Computed values

SnGeSi2O8 in Pm
functional: LAK
hole mass (harmonic mean over directions): 1.414 m_e